Relaxed structures from a DFT study of F on O's site next to Ge on Al's site in Al2O3 (R-3c)

They can include metastable forms and reference structures, such as a clean host or a free molecule. Learned potentials proposed many of the starting structures, and made any amorphous part.

A periodic cell (Al75FGeO113, charge +2), relaxed in HSE06:
190
Lattice="4.7529 10.9763 -4.3267 7.1293 -9.6043 -4.3267 -11.8822 -1.372 -4.3267" pbc="T T T"
O -0.724 -1.485 -11.901
O 1.65 0.113 -11.903
O -0.919 1.371 -11.9
Al -0.001 -0.001 -11.06
Al -0.001 -2.741 -10.572
Al -2.382 1.371 -10.576
Al 2.379 1.371 -10.579
O -1.639 -5.371 -9.734
O -3.827 -4.126 -9.743
O 0.923 -4.108 -9.73
O -1.65 -2.855 -9.736
O 3.105 -2.85 -9.73
O -4.031 -1.263 -9.735
O 0.728 -1.252 -9.729
O 5.48 -1.263 -9.734
O -1.456 0.004 -9.732
O 3.296 0.004 -9.726
O -4.032 1.258 -9.732
O 0.73 1.262 -9.733
O 5.483 1.258 -9.741
O -1.655 2.857 -9.742
O 3.102 2.851 -9.723
O -3.837 4.114 -9.735
O 0.923 4.113 -9.737
O -1.653 5.377 -9.742
Al -4.751 -5.492 -8.9
Al 0.007 -5.477 -8.883
Al -2.378 -1.374 -8.9
Al 2.377 -1.372 -8.902
Al 7.134 -1.377 -8.898
Al -4.753 2.745 -8.889
Al -0.01 2.745 -8.939
Al 4.766 2.747 -8.912
Al -2.375 6.855 -8.89
Al -4.754 -8.234 -8.403
Al -2.377 -4.115 -8.413
Al 2.374 -4.11 -8.41
Al -4.741 0.008 -8.411
Al -0.014 0.003 -8.419
Al 4.775 -0.016 -8.432
Al 9.505 -0.005 -8.405
Al -2.392 4.126 -8.427
Al 2.376 4.125 -8.419
Al -4.752 8.231 -8.402
O -0.921 -9.604 -7.574
O -3.102 -8.345 -7.576
O -5.479 -6.749 -7.579
O -0.728 -6.749 -7.57
O -3.298 -5.492 -7.579
O 1.454 -5.481 -7.567
O -5.481 -4.227 -7.577
O -0.731 -4.227 -7.567
O 4.024 -4.222 -7.57
O -3.104 -2.633 -7.574
O 1.642 -2.616 -7.565
O 6.399 -2.635 -7.575
O -5.673 -1.37 -7.57
O -0.923 -1.366 -7.568
O 8.586 -1.382 -7.575
O 3.821 -1.349 -7.55
O -3.104 -0.112 -7.571
O 6.408 -0.116 -7.573
O -5.476 1.486 -7.565
O -0.732 1.502 -7.567
O 4.066 1.481 -7.582
O 8.781 1.481 -7.568
O -3.296 2.749 -7.571
O 6.215 2.744 -7.569
O -5.485 4.003 -7.567
O -0.732 4.035 -7.598
O 8.778 4.004 -7.572
O -7.86 5.593 -7.572
O -3.108 5.606 -7.573
O 1.646 5.598 -7.571
O -5.677 6.862 -7.574
O -0.925 6.871 -7.573
O -3.106 8.127 -7.575
O 1.635 -0.084 -7.543
O 1.445 2.736 -7.548
O 4.014 3.984 -7.547
Al 2.449 1.383 -6.86
Al -7.13 -6.86 -6.738
Al -2.376 -6.858 -6.734
Al 2.375 -6.856 -6.727
Al -4.744 -2.754 -6.731
Al -0.014 -2.744 -6.733
Al 4.751 -2.743 -6.733
Al 9.509 -2.744 -6.731
Al -7.09 1.419 -6.685
Al -2.392 1.369 -6.735
Al 7.14 1.364 -6.735
Al -4.757 5.492 -6.729
Al 0 5.525 -6.737
Al 4.753 5.485 -6.727
Al -2.371 9.605 -6.737
Al -4.755 -5.487 -6.254
Al -2.388 -1.38 -6.258
Al 2.355 -1.39 -6.254
Al 7.142 -1.38 -6.26
Al 4.793 2.748 -6.265
Al -0.086 2.84 -6.339
Al 2.38 6.863 -6.253
Al 2.379 -9.602 -6.248
Al 0 -5.484 -6.246
Al 4.745 -5.485 -6.246
Al -7.101 -1.391 -6.213
Al -9.489 2.767 -6.219
Al -4.739 2.758 -6.245
Al -2.382 6.861 -6.25
Al 7.126 6.851 -6.247
O 3.101 -8.118 -5.407
O 0.919 -6.854 -5.404
O 5.673 -6.867 -5.412
O -1.648 -5.603 -5.404
O 3.103 -5.597 -5.407
O 7.864 -5.615 -5.428
O -8.777 -4.002 -5.411
O -4.025 -4.007 -5.411
O 0.729 -3.995 -5.406
O 5.479 -4.006 -5.409
O -6.204 -2.754 -5.407
O -1.453 -2.739 -5.401
O 3.295 -2.731 -5.403
O -8.776 -1.474 -5.432
O -4.029 -1.485 -5.411
O 0.719 -1.461 -5.396
O 5.488 -1.494 -5.419
O -6.401 0.117 -5.406
O -1.661 0.106 -5.407
O 3.067 0.163 -5.388
O -8.588 1.37 -5.424
O -3.83 1.376 -5.406
F 0.767 1.355 -5.437
O 5.66 1.367 -5.404
O -6.396 2.641 -5.402
O -1.649 2.637 -5.413
O 3.033 2.587 -5.399
O -4.025 4.236 -5.406
O 0.717 4.208 -5.416
O 5.47 4.218 -5.398
O -1.454 5.487 -5.412
O 3.295 5.484 -5.41
O 0.732 6.738 -5.406
O 5.478 6.744 -5.407
O 3.105 8.344 -5.407
O 0.92 9.601 -5.408
Al 4.742 -8.23 -4.558
Al -2.381 -4.117 -4.571
Al 2.38 -4.117 -4.566
Al -9.502 0.001 -4.558
Al -4.75 -0.001 -4.563
Al 4.825 -0.042 -4.572
Al -2.385 4.124 -4.563
Al 2.358 4.159 -4.577
Al 4.753 8.228 -4.565
Al -0.106 -0.095 -4.504
Al 2.379 -6.857 -4.085
Al 0.003 -2.781 -4.081
Al 4.755 -2.759 -4.086
Al -4.75 -2.741 -4.087
Al -7.123 1.374 -4.064
Al -2.397 1.381 -4.085
Al -0.018 5.488 -4.085
Al 4.754 5.489 -4.082
Ge 2.491 1.364 -4.005
O 4.028 -1.239 -3.26
O 1.477 0.023 -3.299
O -0.723 1.238 -3.257
O 1.625 2.793 -3.299
O 3.813 4.094 -3.253
O 1.644 -5.377 -3.243
O -0.924 -4.128 -3.242
O 3.827 -4.115 -3.245
O -3.103 -2.859 -3.245
O 1.65 -2.85 -3.244
O -5.479 -1.258 -3.249
O -0.715 -1.279 -3.216
O -3.292 -0.002 -3.244
O -5.476 1.263 -3.243
O 4.079 1.281 -3.232
O -3.104 2.861 -3.244
O -0.921 4.107 -3.247
O 1.643 5.344 -3.245
Al -2.394 -1.381 -2.39
Al 2.397 -1.401 -2.384
Al -0.036 2.734 -2.385
Al -0.031 -0.001 -1.865
O 0.929 -1.363 -1.095
O -1.662 -0.111 -1.073
O 0.733 1.477 -1.095

A periodic cell (Al75FGeO113), relaxed in HSE06:
190
Lattice="4.7529 10.9763 -4.3267 7.1293 -9.6043 -4.3267 -11.8822 -1.372 -4.3267" pbc="T T T"
O -0.725 -1.49 -11.917
O 1.65 0.108 -11.904
O -0.919 1.374 -11.894
Al 0.001 -0.002 -11.061
Al 0 -2.744 -10.587
Al -2.377 1.364 -10.576
Al 2.376 1.372 -10.57
O -1.649 -2.857 -9.753
O -1.648 -5.377 -9.744
O -3.831 -4.119 -9.747
O 0.92 -4.115 -9.748
O 3.096 -2.853 -9.737
O -4.023 -1.257 -9.75
O 0.727 -1.26 -9.749
O 5.478 -1.259 -9.731
O -1.456 -0.005 -9.745
O 3.294 0 -9.732
O -4.025 1.259 -9.733
O 0.727 1.258 -9.736
O 5.481 1.256 -9.732
O -1.651 2.851 -9.739
O 3.103 2.857 -9.726
O -3.834 4.112 -9.736
O 0.919 4.113 -9.74
O -1.649 5.371 -9.73
Al -4.752 -5.483 -8.899
Al 0 -5.486 -8.901
Al -2.375 -1.379 -8.907
Al 2.367 -1.373 -8.891
Al 7.12 -1.364 -8.884
Al -4.741 2.738 -8.88
Al -0.002 2.739 -8.896
Al 4.752 2.737 -8.89
Al -2.364 6.863 -8.884
Al -4.749 -8.233 -8.41
Al -2.375 -4.113 -8.419
Al 2.364 -4.111 -8.408
Al -4.747 0.001 -8.415
Al -0.006 -0.007 -8.414
Al 4.747 -0.008 -8.412
Al 9.508 0.009 -8.413
Al -2.383 4.118 -8.418
Al 2.368 4.118 -8.4
Al -4.746 8.226 -8.405
O -0.918 -9.604 -7.565
O -3.101 -8.346 -7.566
O -5.47 -6.755 -7.57
O -0.732 -6.756 -7.567
O -3.295 -5.485 -7.571
O 1.462 -5.519 -7.611
O -5.483 -4.233 -7.58
O -0.726 -4.245 -7.6
O 4.017 -4.225 -7.575
O -3.139 -2.624 -7.624
O 1.638 -2.618 -7.577
O 6.399 -2.625 -7.572
O -5.661 -1.36 -7.569
O -0.923 -1.373 -7.586
O 3.83 -1.373 -7.574
O 8.591 -1.372 -7.588
O -3.104 -0.104 -7.579
O 1.643 -0.11 -7.571
O 6.403 -0.111 -7.577
O -5.476 1.482 -7.567
O -0.73 1.484 -7.578
O 4.023 1.463 -7.565
O 8.775 1.481 -7.569
O -3.302 2.747 -7.575
O 1.451 2.743 -7.57
O 6.211 2.738 -7.568
O -5.485 4.006 -7.577
O -0.744 3.994 -7.575
O 8.774 3.994 -7.57
O -7.859 5.603 -7.583
O -3.102 5.6 -7.568
O 1.572 5.58 -7.579
O -5.677 6.852 -7.587
O -0.924 6.871 -7.57
O -3.103 8.126 -7.559
O 4.03 3.957 -7.55
F 3.666 6.419 -7.483
Al -7.118 -6.881 -6.733
Al -2.379 -6.862 -6.726
Al 2.379 -6.863 -6.739
Al -0.021 -2.77 -6.692
Al -4.758 -2.746 -6.749
Al 4.752 -2.743 -6.731
Al 9.502 -2.745 -6.733
Al -7.123 1.371 -6.722
Al -2.377 1.379 -6.731
Al 2.367 1.367 -6.729
Al 7.135 1.368 -6.73
Al -4.752 5.488 -6.729
Al -0.044 5.473 -6.736
Al -2.375 9.606 -6.725
Al 4.831 5.356 -6.646
Al 2.374 -9.601 -6.25
Al -4.767 -5.502 -6.263
Al 0.013 -5.501 -6.271
Al 4.755 -5.487 -6.252
Al -2.389 -1.358 -6.283
Al 2.373 -1.375 -6.253
Al -0.007 2.75 -6.254
Al 7.178 6.879 -6.262
Al -7.103 -1.36 -6.246
Al 7.129 -1.372 -6.248
Al -9.498 2.743 -6.241
Al -4.755 2.745 -6.243
Al 4.745 2.692 -6.247
Al 2.305 6.797 -6.206
Al -2.388 6.868 -6.245
O -1.559 -2.787 -5.559
O 0.815 -4.056 -5.531
O 5.48 6.736 -5.453
O 3.121 8.31 -5.47
O 3.105 -8.126 -5.408
O 0.921 -6.872 -5.409
O 5.676 -6.851 -5.399
O -1.647 -5.595 -5.396
O 3.115 -5.617 -5.413
O 7.862 -5.593 -5.407
O -8.754 -3.996 -5.377
O -4.067 -4.008 -5.43
O 5.486 -4.004 -5.416
O -6.205 -2.738 -5.404
O 3.318 -2.742 -5.424
O -8.76 -1.473 -5.4
O -4.027 -1.483 -5.408
O 5.488 -1.482 -5.409
O 0.717 -1.448 -5.394
O -6.395 0.115 -5.401
O -1.657 0.133 -5.423
O 3.104 0.107 -5.403
O -8.582 1.37 -5.399
O -3.835 1.379 -5.406
O 0.925 1.39 -5.414
O 5.678 1.358 -5.406
O -6.405 2.63 -5.412
O -1.657 2.647 -5.42
O 3.104 2.622 -5.399
O -4.028 4.232 -5.417
O 0.716 4.228 -5.402
O 5.487 4.184 -5.385
O -1.467 5.492 -5.412
O 3.293 5.459 -5.36
O 0.697 6.749 -5.398
O 0.928 9.593 -5.421
Al -2.434 -4.096 -4.672
Al 4.751 -8.224 -4.56
Al 2.391 -4.124 -4.606
Al -9.5 0.004 -4.556
Al -4.747 0.005 -4.565
Al 4.759 -0.008 -4.561
Al -0.014 0.067 -4.57
Al -2.387 4.123 -4.569
Al 4.759 8.226 -4.591
Al 2.363 4.099 -4.548
Al 2.377 -6.865 -4.097
Al 4.752 -2.751 -4.086
Al -4.753 -2.739 -4.094
Al -7.129 1.373 -4.081
Al -2.375 1.386 -4.085
Al 2.388 1.374 -4.082
Al -0.008 5.493 -4.082
Al 4.738 5.481 -4.05
Ge 0.061 -2.654 -3.873
O 1.641 -5.37 -3.254
O 3.879 -4.158 -3.257
O -3.041 -2.895 -3.273
O -0.719 1.361 -3.258
O 1.908 -2.81 -3.244
O -5.472 -1.267 -3.238
O 4.07 -1.241 -3.236
O -0.799 -1.002 -3.221
O -3.31 0.01 -3.243
O 1.467 0.022 -3.235
O -5.484 1.257 -3.242
O 4.035 1.265 -3.24
O -3.105 2.862 -3.248
O 1.657 2.862 -3.238
O -0.928 4.139 -3.242
O 3.834 4.108 -3.227
O 1.642 5.377 -3.243
Al -2.388 -1.359 -2.401
Al 2.437 -1.318 -2.378
Al 0.004 2.785 -2.401
Al -0.005 0.053 -1.909
O 0.924 -1.371 -1.108
O 0.735 1.501 -1.07
O -1.655 -0.104 -1.05

A periodic cell (Al75FGeO113, charge +2), relaxed in DD-r2SCAN (32.2% exact exchange):
190
Lattice="4.7188 10.8976 -4.2966 7.0782 -9.5354 -4.2966 -11.797 -1.3622 -4.2966" pbc="T T T"
O -0.72 -1.473 -11.818
O 1.637 0.112 -11.82
O -0.912 1.361 -11.817
Al -0.002 -0.001 -10.981
Al -0.002 -2.722 -10.499
Al -2.366 1.361 -10.503
Al 2.361 1.361 -10.505
O -1.628 -5.334 -9.666
O -3.802 -4.096 -9.675
O 0.915 -4.079 -9.662
O -1.638 -2.834 -9.668
O 3.082 -2.829 -9.662
O -4.003 -1.254 -9.666
O 5.441 -1.255 -9.666
O 0.723 -1.244 -9.661
O -1.447 0.004 -9.663
O 3.271 0.004 -9.657
O -4.004 1.249 -9.664
O 5.444 1.25 -9.672
O 0.725 1.253 -9.664
O -1.643 2.835 -9.673
O 3.079 2.829 -9.654
O -3.811 4.084 -9.667
O 0.916 4.084 -9.668
O -1.641 5.338 -9.674
Al -0.01 2.725 -8.874
Al -4.718 -5.453 -8.836
Al 0.006 -5.438 -8.82
Al -2.362 -1.365 -8.836
Al 2.359 -1.363 -8.839
Al 7.082 -1.367 -8.835
Al -4.72 2.725 -8.826
Al 4.731 2.727 -8.848
Al -2.359 6.806 -8.827
Al -2.361 -4.086 -8.354
Al 2.356 -4.081 -8.352
Al -4.708 0.008 -8.352
Al -0.015 0.003 -8.361
Al 4.74 -0.015 -8.373
Al -2.376 4.096 -8.368
Al 2.358 4.095 -8.36
Al -4.721 -8.175 -8.345
Al 9.436 -0.005 -8.347
Al -4.718 8.172 -8.344
O -0.915 -9.535 -7.52
O -3.081 -8.284 -7.522
O -5.441 -6.702 -7.525
O -0.724 -6.702 -7.517
O -3.274 -5.453 -7.525
O 1.444 -5.442 -7.514
O -5.443 -4.196 -7.523
O -0.727 -4.196 -7.514
O 3.994 -4.191 -7.517
O -3.083 -2.615 -7.521
O 1.63 -2.598 -7.512
O 6.352 -2.616 -7.522
O -5.633 -1.36 -7.516
O -0.916 -1.357 -7.515
O 8.525 -1.372 -7.521
O 3.793 -1.338 -7.497
O -3.082 -0.111 -7.518
O 1.622 -0.083 -7.489
O 6.36 -0.114 -7.519
O -5.438 1.474 -7.512
O -0.726 1.489 -7.512
O 4.035 1.469 -7.527
O 8.717 1.47 -7.515
O -3.272 2.729 -7.518
O 1.435 2.716 -7.494
O 6.169 2.724 -7.516
O -5.446 3.974 -7.514
O -0.727 4.005 -7.543
O 3.983 3.956 -7.494
O 8.714 3.976 -7.519
O -7.804 5.552 -7.519
O -3.087 5.564 -7.52
O 1.634 5.556 -7.518
O -5.636 6.813 -7.521
O -0.918 6.821 -7.519
O -3.084 8.069 -7.521
Al 2.429 1.372 -6.809
Al -7.08 -6.811 -6.689
Al -2.359 -6.809 -6.685
Al 2.358 -6.807 -6.679
Al -4.711 -2.734 -6.683
Al -0.014 -2.725 -6.685
Al 4.716 -2.724 -6.685
Al 9.44 -2.725 -6.683
Al -2.375 1.358 -6.686
Al 7.087 1.354 -6.687
Al 4.718 5.445 -6.679
Al -4.723 5.452 -6.681
Al -0.001 5.484 -6.689
Al -2.355 9.536 -6.688
Al -7.04 1.407 -6.639
Al -0.084 2.818 -6.293
Al 2.361 -9.533 -6.205
Al -4.722 -5.448 -6.211
Al -0.001 -5.445 -6.203
Al 4.711 -5.446 -6.203
Al -7.051 -1.38 -6.171
Al -2.371 -1.37 -6.215
Al 2.338 -1.379 -6.211
Al 7.089 -1.37 -6.217
Al -9.422 2.747 -6.177
Al -4.706 2.738 -6.202
Al 4.756 2.728 -6.22
Al -2.366 6.812 -6.207
Al 2.363 6.814 -6.21
Al 7.075 6.802 -6.204
O 3.079 -8.061 -5.368
O 0.911 -6.805 -5.366
O 5.632 -6.818 -5.374
O -1.636 -5.562 -5.365
O 3.08 -5.556 -5.368
O 7.807 -5.574 -5.39
O -8.714 -3.974 -5.373
O -3.996 -3.979 -5.373
O 0.723 -3.966 -5.368
O 5.439 -3.978 -5.371
O -6.161 -2.734 -5.369
O -1.444 -2.719 -5.363
O 3.269 -2.711 -5.365
O -8.714 -1.462 -5.394
O -4 -1.474 -5.373
O 5.447 -1.483 -5.381
O 0.714 -1.449 -5.358
O -6.355 0.115 -5.368
O -1.648 0.105 -5.369
F 0.765 1.346 -5.396
O -8.528 1.36 -5.385
O -3.804 1.366 -5.368
O 5.617 1.357 -5.365
O -6.351 2.622 -5.364
O -1.636 2.618 -5.374
O 3.01 2.567 -5.359
O -3.996 4.204 -5.368
O 0.713 4.176 -5.377
O 5.43 4.187 -5.36
O -1.445 5.447 -5.374
O 3.27 5.444 -5.372
O 0.727 6.69 -5.368
O 5.438 6.696 -5.369
O 3.083 8.283 -5.37
O 0.912 9.532 -5.37
O 3.042 0.162 -5.347
Al 4.707 -8.171 -4.525
Al -2.365 -4.087 -4.537
Al 2.362 -4.088 -4.533
Al -0.103 -0.092 -4.473
Al -9.435 0.001 -4.525
Al -4.716 -0.001 -4.53
Al 4.788 -0.041 -4.539
Al -2.368 4.094 -4.53
Al 2.342 4.128 -4.544
Al 4.718 8.169 -4.532
Al 2.361 -6.807 -4.057
Al 0.002 -2.76 -4.053
Al -4.717 -2.721 -4.059
Al 4.72 -2.739 -4.058
Al -2.38 1.371 -4.057
Al -0.018 5.448 -4.057
Al 4.719 5.449 -4.054
Al -7.073 1.364 -4.037
Ge 2.472 1.354 -3.979
O 1.469 0.027 -3.276
O 1.614 2.769 -3.276
O 1.631 -5.339 -3.22
O -0.917 -4.098 -3.219
O 3.8 -4.085 -3.222
O -3.081 -2.838 -3.222
O 1.637 -2.828 -3.221
O -0.71 -1.269 -3.194
O -5.44 -1.25 -3.226
O 3.997 -1.23 -3.238
O -3.268 -0.002 -3.221
O -0.717 1.23 -3.235
O -5.437 1.254 -3.22
O 4.044 1.273 -3.209
O -3.083 2.839 -3.221
O -0.913 4.077 -3.224
O 3.786 4.064 -3.23
O 1.63 5.306 -3.221
Al -2.377 -1.371 -2.373
Al 2.378 -1.39 -2.367
Al -0.035 2.715 -2.368
Al -0.031 -0.001 -1.854
O 0.921 -1.353 -1.087
O -1.65 -0.11 -1.066
O 0.728 1.466 -1.087

A periodic cell (Al75FGeO113), relaxed in DD-r2SCAN (32.2% exact exchange):
190
Lattice="4.7188 10.8976 -4.2966 7.0782 -9.5354 -4.2966 -11.797 -1.3622 -4.2966" pbc="T T T"
O -0.721 -1.479 -11.834
O 1.636 0.106 -11.82
O -0.913 1.363 -11.811
Al 0 -0.004 -10.982
Al -0.001 -2.726 -10.513
Al -2.361 1.354 -10.503
Al 2.358 1.361 -10.496
O -1.637 -5.341 -9.676
O -3.805 -4.091 -9.679
O 0.911 -4.087 -9.679
O -1.637 -2.837 -9.685
O 3.073 -2.833 -9.668
O 0.721 -1.253 -9.68
O 5.437 -1.252 -9.663
O -3.994 -1.249 -9.682
O -1.447 -0.006 -9.676
O 3.268 -0.002 -9.663
O -3.997 1.25 -9.665
O 0.721 1.247 -9.667
O 5.442 1.246 -9.664
O -1.641 2.829 -9.671
O 3.079 2.833 -9.658
O -3.81 4.083 -9.669
O 0.91 4.08 -9.672
O -1.638 5.333 -9.662
Al -4.719 -5.445 -8.835
Al -0.001 -5.449 -8.837
Al -2.359 -1.37 -8.843
Al 2.349 -1.365 -8.826
Al 7.068 -1.356 -8.821
Al -4.709 2.718 -8.819
Al -0.004 2.718 -8.833
Al 4.716 2.715 -8.827
Al -2.348 6.813 -8.821
Al -4.716 -8.175 -8.351
Al -2.359 -4.085 -8.361
Al -4.714 0 -8.357
Al -0.007 -0.008 -8.355
Al 4.712 -0.01 -8.354
Al 9.439 0.007 -8.355
Al -2.368 4.087 -8.36
Al 2.345 -4.083 -8.349
Al 2.348 4.086 -8.342
Al -4.714 8.166 -8.346
O 1.452 -5.482 -7.558
O -3.117 -2.607 -7.571
O -0.911 -9.537 -7.511
O -3.08 -8.286 -7.513
O -5.433 -6.707 -7.516
O -0.728 -6.71 -7.514
O -3.272 -5.448 -7.518
O -5.444 -4.203 -7.526
O -0.722 -4.217 -7.547
O 3.986 -4.195 -7.521
O 1.624 -2.601 -7.522
O 6.351 -2.609 -7.519
O -5.619 -1.352 -7.516
O -0.915 -1.365 -7.531
O 3.801 -1.365 -7.52
O 8.529 -1.364 -7.534
O -3.083 -0.103 -7.526
O 1.628 -0.112 -7.513
O 6.356 -0.111 -7.524
O 3.992 1.45 -7.511
O -5.439 1.47 -7.515
O -0.726 1.471 -7.524
O 8.712 1.469 -7.517
O -3.279 2.726 -7.522
O 1.44 2.72 -7.517
O 6.166 2.717 -7.515
O 3.999 3.925 -7.497
O -5.448 3.977 -7.525
O -0.742 3.963 -7.521
O 8.709 3.966 -7.517
O 1.551 5.533 -7.526
O -7.803 5.56 -7.53
O -3.082 5.559 -7.515
O -5.636 6.802 -7.534
O -0.919 6.82 -7.516
O -3.083 8.067 -7.506
F 3.621 6.354 -7.434
Al -7.069 -6.831 -6.685
Al -2.362 -6.814 -6.677
Al 2.362 -6.816 -6.691
Al -4.723 -2.727 -6.699
Al 4.717 -2.724 -6.683
Al 9.434 -2.727 -6.685
Al -7.073 1.36 -6.674
Al -2.361 1.368 -6.683
Al 2.349 1.355 -6.68
Al 7.082 1.357 -6.683
Al -4.72 5.447 -6.681
Al -0.047 5.432 -6.687
Al -2.358 9.535 -6.677
Al -0.025 -2.755 -6.642
Al 4.79 5.32 -6.604
Al 2.357 -9.535 -6.207
Al -4.733 -5.463 -6.217
Al 0.012 -5.463 -6.227
Al 4.72 -5.448 -6.209
Al -7.05 -1.351 -6.203
Al 2.354 -1.368 -6.207
Al 7.077 -1.364 -6.205
Al -2.372 -1.35 -6.239
Al -9.431 2.723 -6.198
Al -4.722 2.724 -6.201
Al -0.008 2.729 -6.211
Al 4.71 2.673 -6.204
Al 2.288 6.746 -6.166
Al -2.373 6.818 -6.202
Al 7.123 6.83 -6.22
O 0.81 -4.03 -5.494
O -1.55 -2.768 -5.521
O 3.083 -8.07 -5.37
O 0.913 -6.825 -5.371
O 5.634 -6.803 -5.361
O -1.635 -5.558 -5.359
O 3.092 -5.578 -5.375
O 7.805 -5.553 -5.368
O -4.034 -3.981 -5.39
O 5.446 -3.977 -5.377
O -6.161 -2.719 -5.365
O 3.293 -2.724 -5.385
O -8.696 -1.462 -5.361
O -3.998 -1.473 -5.37
O 5.448 -1.472 -5.37
O -6.349 0.113 -5.362
O -1.644 0.13 -5.384
O 3.081 0.103 -5.363
O 5.636 1.348 -5.368
O -8.522 1.359 -5.361
O -3.809 1.367 -5.368
O 0.916 1.378 -5.375
O -6.36 2.61 -5.375
O -1.646 2.627 -5.381
O 3.081 2.602 -5.36
O -4 4.199 -5.379
O 0.709 4.195 -5.362
O -1.46 5.452 -5.373
O 0.691 6.699 -5.359
O 5.438 6.689 -5.418
O 3.098 8.249 -5.43
O 0.92 9.522 -5.383
O -8.693 -3.968 -5.341
O 0.709 -1.449 -5.338
O 5.446 4.155 -5.349
O 3.266 5.419 -5.321
Al -2.408 -4.067 -4.633
Al 2.372 -4.096 -4.575
Al 4.723 8.166 -4.557
Al 4.716 -8.166 -4.528
Al -9.432 0.004 -4.522
Al -4.713 0.002 -4.532
Al 4.724 -0.009 -4.528
Al -0.015 0.069 -4.535
Al -2.371 4.092 -4.535
Al 2.344 4.068 -4.515
Al 2.358 -6.817 -4.069
Al -4.717 -2.724 -4.065
Al 4.718 -2.732 -4.058
Al -7.078 1.362 -4.053
Al -2.359 1.375 -4.057
Al 2.372 1.364 -4.053
Al -0.009 5.452 -4.054
Al 4.702 5.44 -4.024
Ge 0.069 -2.626 -3.832
O 1.626 -5.329 -3.233
O 3.847 -4.126 -3.233
O -3.02 -2.875 -3.249
O 1.888 -2.778 -3.227
O -5.433 -1.261 -3.215
O 4.041 -1.233 -3.212
O -0.784 -1.001 -3.2
O -3.283 0.007 -3.22
O 1.459 0.025 -3.21
O -5.445 1.246 -3.219
O -0.716 1.349 -3.234
O 4.006 1.256 -3.217
O -3.084 2.839 -3.225
O 1.644 2.84 -3.215
O -0.922 4.108 -3.218
O 3.806 4.077 -3.204
O 1.629 5.337 -3.219
Al -2.368 -1.353 -2.384
Al 2.422 -1.305 -2.358
Al 0.003 2.764 -2.382
Al -0.004 0.053 -1.894
O 0.916 -1.362 -1.1
O 0.73 1.489 -1.061
O -1.642 -0.104 -1.045
